We ran transition-state theory on r²SCAN+rVV10 on the reaction Hf(NEtMe)4 → C12H31HfN4* + H* (by C-H scission; Hf(NEtMe)4 = tetrakis(ethylmethylamido)hafnium) at a full inhibitor layer of butylphosphonic acid (bound by BuPO3H2 → PC4H10O3* + ½ H2; 5.7 per nm²), less one molecule per cell, on clean (0001) surface of ruthenium (lateral cell area 1.57 nm², under 10 Pa of gas) (remark: not checked against measurements; from a constrained structure, not a true saddle; the reference layer relaxed to a lower form; with estimated vibrations) and found that its log10 of the prefactor of the reaction from the adsorbed state in s⁻¹ at 250 °C is 9.7 and its lg(k/s⁻¹) for the reaction starting from the adsorbed state, 250 °C is -20.4.
We ran transition-state theory on r²SCAN+rVV10 on the reaction Cl* + MoO2Cl2 → MoO2Cl3* (bound by one of its O in the place of that Cl) on Si(100)-(2×1), with one Cl on each dimer atom (1.18 nm² cell, gas at 10 Pa) (remark: this method missed its lab check on sticking probabilities; with estimated vibrations) and found that its log10 of the prefactor of the reaction from the adsorbed state in s⁻¹ at 250 °C is 11.0 and its lg(k/s⁻¹) for the reaction starting from the adsorbed state, 250 °C is 6.5.
We ran transition-state theory on r²SCAN+rVV10 on the reaction O-H* + AlMe2(OiPr) → O-AlMe(OiPr)* + CH4 (AlMe2(OiPr) = isopropoxodimethylaluminium) at a full inhibitor layer of acetic acid (bound by AcOH + OH* → C2H3O2* + H2O; 3.4 per nm²), less one molecule per cell, on a-SiO₂ (4.1 OH/nm²) (lateral cell area 1.45 nm², under 10 Pa of gas) (remark: not checked against measurements; one patch of a glass that a learned potential made; the slab has a lower form; with estimated vibrations) and found that its log10 of the prefactor of the reaction from the adsorbed state in s⁻¹ at 250 °C is 13.5 and its lg(k/s⁻¹) for the reaction starting from the adsorbed state, 250 °C is 4.7.
We ran transition-state theory on r²SCAN+rVV10 on the reaction [C4H9S]* + Mo(NtBu)2(NMe2)2 → NMe2* + [C4H9S]Mo(NtBu)2(NMe2) (Mo(NtBu)2(NMe2)2 = bis(tert-butylimido)bis(dimethylamido)molybdenum) at a full inhibitor layer of butanethiol (bound by BuSH → C4H9S* + ½ H2; 5.9 per nm²) on bare Mo(110) (1.54 nm² cell, gas at 10 Pa) (remark: not checked against measurements; a surface atom is drawn up, over an unknown barrier; an inhibitor lifts off the surface, over an unknown barrier; from a constrained structure, not a true saddle; with estimated vibrations) and found that its log10 of the prefactor of the reaction from the adsorbed state in s⁻¹ at 250 °C is 9.5 and its lg(k/s⁻¹) for the reaction starting from the adsorbed state, 250 °C is -70.6.
When the reaction O-[C3H9Si]* + AlMe2(OiPr) → O-AlMe(OiPr)* + [C3H9Si]Me (AlMe2(OiPr) = isopropoxodimethylaluminium) at a full inhibitor layer of (dimethylamino)trimethylsilane (bound by SiMe3(NMe2) + H* → SiC3H9* + C2H7N; 2.7 per nm²), less one molecule per cell, on amorphous Al2O3 with 7.2 OH per nm² (1.11 nm² cell, gas at 10 Pa) is calculated with transition-state theory on r²SCAN+rVV10 (remark: not checked against measurements; a higher saddle may lie on the way; one patch of a glass that a learned potential made; the slab has a lower form; with estimated vibrations), the log10 of the prefactor of the reaction from the adsorbed state in s⁻¹ at 250 °C is 13.1 and the lg(k/s⁻¹) for the reaction starting from the adsorbed state, 250 °C is -6.5.
When the reaction [C5H7O2]* + HfCl4 → Cl* + [C5H7O2]HfCl3* at a full inhibitor layer of acetylacetone (enol) (bound by Hacac + OH* → C5H7O2* + H2O; 2.8 per nm²), less one molecule per cell, on wurtzite CoO(0001) with 5.7 bridging OH per nm² (a model of cobalt's native oxide) (1.40 nm² cell, gas at 10 Pa) is calculated with transition-state theory on r²SCAN+rVV10 (remark: not checked against measurements; from a constrained structure, not a true saddle; the constraint may raise the top; the top lies beyond the product, and no barrier on the way was located; with estimated vibrations), the log10 of the prefactor of the reaction from the adsorbed state in s⁻¹ at 250 °C is 13.1.
When the reaction [C5H7O2]* + WF6 → F* + [C5H7O2]WF5* at a full inhibitor layer of acetylacetone (enol) (bound by Hacac → C5H7O2* + ½ H2; 3.4 per nm²), less one molecule per cell, on clean (100)-oriented TiN surface (lateral cell area 1.78 nm², under 10 Pa of gas) is calculated with transition-state theory on r²SCAN+rVV10 (remark: not checked against measurements; from a constrained structure, not a true saddle; its electronic state is in doubt; the adsorbed precursor is ionized, so this holds only at about one per cell; with estimated vibrations), the log10 of the prefactor of the reaction from the adsorbed state in s⁻¹ at 400 °C is 12.1 and the lg(k/s⁻¹) for the reaction starting from the adsorbed state, 400 °C is 8.5.
We ran transition-state theory on r²SCAN+rVV10 on the reaction O-H* + Ru(tmm)(CO)3 → O-Ru(CO)3(tmm·H)* (Ru(tmm)(CO)3 = tricarbonyl(trimethylenemethane)ruthenium) at a full inhibitor layer of butanethiol (bound by BuSH + OH* → C4H9S* + H2O; 5.2 per nm²) on a-InGaZnO₄ (6.9 OH/nm²) (lateral cell area 1.16 nm², under 10 Pa of gas) (remark: not checked against measurements; from a constrained structure, not a true saddle; one patch of a glass that a learned potential made; the slab has a lower form; with estimated vibrations) and found that its log10 of the prefactor of the reaction from the adsorbed state in s⁻¹ at 250 °C is 12.9 and its lg(k/s⁻¹) for the reaction starting from the adsorbed state, 250 °C is -35.3.
We ran transition-state theory on r²SCAN+rVV10 on the reaction MoCl5 → MoCl4* + Cl* at a full inhibitor layer of butanethiol (bound by BuSH + OH* → C4H9S* + H2O; 3.0 per nm²), less one molecule per cell, on hydroxylated m-ZrO₂(-111) with 4.5 bridging OH/nm² (lateral cell area 1.33 nm², under 10 Pa of gas) (remark: not checked against measurements; from a constrained structure, not a true saddle; the true top may be higher; with estimated vibrations) and found that its log10 of the prefactor of the reaction from the adsorbed state in s⁻¹ at 400 °C is 13.6 and its lg(k/s⁻¹) for the reaction starting from the adsorbed state, 400 °C is 5.1.
When the reaction [S]* + Mo(MeCp)(CO)2(NO) → [S]Mo(MeCp)(CO)(NO)* + CO (Mo(MeCp)(CO)2(NO) = dicarbonyl(methylcyclopentadienyl)(nitrosyl)molybdenum) at a full inhibitor layer of butanethiol (bound by BuSH → C4H9* + S* + ½ H2; 2.7 per nm²) on clean (110) surface of tungsten (lateral cell area 1.48 nm², under 10 Pa of gas) is calculated with transition-state theory on r²SCAN+rVV10 (remark: not checked against measurements; with estimated vibrations), the log10 of the prefactor of the reaction from the adsorbed state in s⁻¹ at 250 °C is 8.9 and the lg(k/s⁻¹) for the reaction starting from the adsorbed state, 250 °C is -6.7.
We ran transition-state theory on r²SCAN+rVV10 on the reaction N-H* + HfCl4 → N-HfCl3* + HCl at a full inhibitor layer of benzotriazole (bound by benzotriazole + NH2* → C6H4N3* + NH3; 3.4 per nm²) on amorphous Si₃N₄ with 4.3×10¹⁴ cm⁻² NH₂ and 4.3×10¹⁴ cm⁻² NH (lateral cell area 1.16 nm², under 10 Pa of gas) (remark: not checked against measurements; from a constrained structure, not a true saddle; its edge-sharing tetrahedra may be unusually reactive; one patch of a glass that a learned potential made; the slab has a lower form; with estimated vibrations) and found that its log10 of the prefactor of the reaction from the adsorbed state in s⁻¹ at 250 °C is 10.8 and its lg(k/s⁻¹) for the reaction starting from the adsorbed state, 250 °C is -7.0.
When the reaction SiMe3(NHSiMe3) → SiMe3* + NHSiMe3* (SiMe3(NHSiMe3) = hexamethyldisilazane) on a-HfO₂ (6.7 OH/nm²) (lateral cell area 1.19 nm², under 10 Pa of gas) is calculated with transition-state theory on r²SCAN+rVV10 (remark: this method missed its lab check on sticking probabilities; one patch of a glass that a learned potential made; with estimated vibrations), the log10 of the prefactor of the reaction from the adsorbed state in s⁻¹ at 250 °C is 11.5 and the lg(k/s⁻¹) for the reaction starting from the adsorbed state, 250 °C is -0.5.
When the reaction Hf(NMe2)4 → Hf(NMe2)3* + NMe2* (Hf(NMe2)4 = tetrakis(dimethylamido)hafnium) at a full inhibitor layer of 3-hexyne (bound by hexyne → C6H9* + ½ H2; 2.7 per nm²) on bare Cu(111) (1.48 nm² cell, gas at 10 Pa) is calculated with transition-state theory on r²SCAN+rVV10 (remark: not checked against measurements; an unconfirmed saddle; with estimated vibrations), the log10 of the prefactor of the reaction from the adsorbed state in s⁻¹ at 250 °C is 9.9 and the lg(k/s⁻¹) for the reaction starting from the adsorbed state, 250 °C is -9.7.
When the reaction HfCl4 → HfCl3* + Cl* at a full inhibitor layer of ethanol (bound by EtOH → C2H5O* + H*; 5.1 per nm²) on clean TiSi₂(001) with the C54 structure (lateral cell area 1.57 nm², under 10 Pa of gas) is calculated with transition-state theory on r²SCAN+rVV10 (remark: not checked against measurements; from a constrained structure, not a true saddle; the inhibitors move aside, over an unknown barrier; the slab has a lower form; the top may be a constrained point on the way into the layer; with estimated vibrations), the log10 of the prefactor of the reaction from the adsorbed state in s⁻¹ at 250 °C is 12.1 and the lg(k/s⁻¹) for the reaction starting from the adsorbed state, 250 °C is 6.9.
We ran transition-state theory on r²SCAN+rVV10 on the reaction O-H* + MoO2(acac)2 → O-MoO(OH)(acac)2* (MoO2(acac)2 = bis(acetylacetonato)dioxomolybdenum) on amorphous MoO₃ with an OH density of 4.1 nm⁻², as a model of native Mo oxide (lateral cell area 1.46 nm², under 10 Pa of gas) (remark: this method missed its lab check on sticking probabilities; an upper limit; from a constrained structure, not a true saddle; one patch of a glass that a learned potential made; with estimated vibrations) and found that its log10 of the prefactor of the reaction from the adsorbed state in s⁻¹ at 250 °C is 11.1 and its lg(k/s⁻¹) for the reaction starting from the adsorbed state, 250 °C is 2.8.
We ran transition-state theory on r²SCAN+rVV10 on the reaction C6H11* + H2 → C6H12 + H* at a full inhibitor layer of 3-hexyne (bound by hexyne + H* → C6H11*; 2.8 per nm²) on model native oxide of Cu: Cu₂O(100), bridging OH coverage 5.6 per nm² (lateral cell area 1.43 nm², under 10 Pa of gas) (remark: this method missed its lab check on layers' densities and losses; a spin crossing wasn't calculated; with estimated vibrations) and found that its log10 of the prefactor of the reaction from the adsorbed state in s⁻¹ at 250 °C is 11.8 and its lg(k/s⁻¹) for the reaction starting from the adsorbed state, 250 °C is -6.6.
We ran transition-state theory on r²SCAN+rVV10 on the reaction [C6H5N]H* + Hf(NMe2)4 → [C6H5N]Hf(NMe2)3* + HNMe2 (Hf(NMe2)4 = tetrakis(dimethylamido)hafnium) at a full inhibitor layer of aniline (bound by aniline + OH* → C6H6N* + H2O; 2.7 per nm²) on a-TiO₂ (4.1 OH/nm²) (lateral cell area 1.46 nm², under 10 Pa of gas) (remark: not checked against measurements; one patch of a glass that a learned potential made; with estimated vibrations) and found that its log10 of the prefactor of the reaction from the adsorbed state in s⁻¹ at 250 °C is 13.1 and its lg(k/s⁻¹) for the reaction starting from the adsorbed state, 250 °C is -4.3.
We ran transition-state theory on r²SCAN+rVV10 on the reaction O-[C5H13O2Si]* + HfCl4 → O-HfCl3* + [C5H13O2Si]Cl at a full inhibitor layer of trimethoxy(propyl)silane (bound by Si(nPr)(OMe)3 + H* → SiC5H13O2* + CH4O; 1.6 per nm²), less one molecule per cell, on amorphous Ta2O5 with 4.7 OH per nm² (1.27 nm² cell, gas at 10 Pa) (remark: not checked against measurements; one patch of a glass that a learned potential made; the slab has a lower form; with estimated vibrations) and found that its log10 of the prefactor of the reaction from the adsorbed state in s⁻¹ at 250 °C is 13.1 and its lg(k/s⁻¹) for the reaction starting from the adsorbed state, 250 °C is -10.5.
When the reaction pyridine → C5H4N* + H* (by C-H scission) on amorphous WO₃ slab with a surface OH density of 4.1 per nm², modeling the native oxide on tungsten (lateral cell area 1.46 nm², under 10 Pa of gas) is calculated with transition-state theory on r²SCAN+rVV10 (remark: this method missed its lab check on sticking probabilities; a lower path may exist; one patch of a glass that a learned potential made; with estimated vibrations), the log10 of the prefactor of the reaction from the adsorbed state in s⁻¹ at 250 °C is 13.8 and the lg(k/s⁻¹) for the reaction starting from the adsorbed state, 250 °C is -12.5.
We ran transition-state theory on r²SCAN+rVV10 on the reaction Ru(EtCp)2 → Ru(EtCp)* + EtCp* (Ru(EtCp)2 = bis(ethylcyclopentadienyl)ruthenium) at a full inhibitor layer of butanal (bound by butanal → C4H7O* + ½ H2; 6.1 per nm²) on clean (0001) surface of cobalt (lateral cell area 1.47 nm², under 10 Pa of gas) (remark: not checked against measurements; a structure isn't fully relaxed; a surface atom is drawn up, over an unknown barrier; from a constrained structure, not a true saddle; the top may be a constrained point on the way into the layer; with estimated vibrations) and found that its log10 of the prefactor of the reaction from the adsorbed state in s⁻¹ at 250 °C is 13.1 and its lg(k/s⁻¹) for the reaction starting from the adsorbed state, 250 °C is -35.0.